First-principles data

According to LDA, a (001)-oriented film of NaCl (thickness of about 14 Å, with substitution of the outermost Na by K) (remark: doubtful) has a calculated lowest direct band-gap energy E_dir of 5.217 eV.